DFT results

formula & symmetry & system & theory & remark & result & observed \\
\hline
Sc7Ge2Te2 & Imm2, no. 44 & (0 1 0) facet, thickness t = 20.6 Å & optB88-vdW & doubtful: it includes the strain energy of another functional's geometry & surface energy γ 1.53 J/m^2 & - \\
In2S3 & I41/amd, no. 141 & - & DSH & - & calculated largest gap near E_F 2.145 eV; calculated ε(lowest unoccupied) − ε(highest occupied) 2.145 eV & band gap 2.1 eV \\
Mg3CdO4 & Cmmm, no. 65 & Ga-for-Cd substitution, substitution level 1/4 & DFT (r2SCAN) & - & substitution energy 0.66 eV & - \\
RuSn4 & Ccce, no. 68 & (1 1 0) facet, thickness t = 5.5 Å & DFT (PBEsol) & - & N(E) within ~0.2 eV of E_F 0.548 states/eV per atom & - \\